| crystal | space group | system | theory | remark | result |
|---|---|---|---|---|---|
| monoclinic HfO2 | P21/c | Ca on Hf's site next to interstitial Cu, charge 0, spin 1/2, about C1 symmetry, nucleus: O with 1 Cu at 1.93 Å and 3 Hf at 2.14 to 2.21 Å, 1.93 Å from the atom with the most spin | r2SCAN on HSE06 geometries | in a test radical the isotropic part was over 25% off the all-electron value | isotropic ¹⁷O hyperfine coupling a -35.8 MHz; axial ¹⁷O hyperfine coupling b (A∥ = a + 2b) -17.4 MHz |
| alpha-Al2O3 | R-3c | La on Al's site next to interstitial O, charge -1, spin 1/2, about C1 symmetry, nucleus: O with 3 Al at 1.80 to 1.99 Å and 1 O at 1.87 Å, part of the defect, 1.87 Å from the atom with the most spin | PBEsol on HSE06 geometries | this charge is never the stable one | isotropic ¹⁷O hyperfine coupling a -49.5 MHz; axial ¹⁷O hyperfine coupling b (A∥ = a + 2b) -72.0 MHz; quadrupole coupling eQVzz/h of ¹⁷O -4.22 MHz; net spin on the atom (in its Voronoi cell) 0.420 electrons |
| monoclinic ZrO2 | P21/c | Sr on Zr's site next to Ta on Zr's site, charge -2, spin 1/2, about C1 symmetry, nucleus: O with 1 Ta at 2.04 Å and 2 Zr at 2.09 to 2.15 Å, 2.04 Å from the atom with the most spin | r2SCAN on HSE06 geometries | in a test radical the isotropic part was over 25% off the all-electron value | isotropic ¹⁷O hyperfine coupling a 0.15 MHz; axial ¹⁷O hyperfine coupling b (A∥ = a + 2b) -2.42 MHz |